First-principles data

formula; symmetry; functional; Js [T]; electron spin polarisation at εF [%]
Y3MnGa3; #12; r2SCAN meta-GGA; 0.21; -6
V5P3; #193; r2SCAN meta-GGA; 0.010; 1